Q: What does HSE06-D3(BJ)//r2SCAN+rVV10 with a CCSD(T) cluster correction give for the etch step (*O)3Si(OCH3) + HF(g) + H2O(g) → (*O)2SiF(OCH3) + *OH + H2O(g) (HF breaking the Si-O back bond, with H2O as the proton's relay) on α-cristobalite SiO2(101) with 4.9 single silanols per nm² (1.63 nm² cell) (remark: not checked against measurements)?
A: The pre-reaction coadsorption energy of the two molecules (negative values indicate binding) is -1.26 eV and the reaction energy ΔE_r (free reactants → free products) is 0.40 eV.

Task: estimate the RPBE//r2SCAN+rVV10 result for the etch step (*Si)2(*SiH)Si(OH) + H2O(g) + H2O(g) → (*Si)(*SiH)Si(OH)2 + *SiH + H2O(g) (H2O breaking the Si-Si back bond, with a second H2O as the proton's relay) on Si(100)-(2×1), with one H on each dimer atom (1.18 nm² cell) (remark: not checked against measurements).
Answer: ΔE_co-ads of the two molecules prior to reaction (negative means binding) -0.15 eV, reaction energy ΔE = E(separated products) − E(separated reactants) 0.20 eV, overall reaction energy at the most favorable site found, separated reactants to separated products 0.17 eV, final-state energy before desorption, relative to the separated reactants 0.26 eV and ΔE_des of the gaseous product -0.06 eV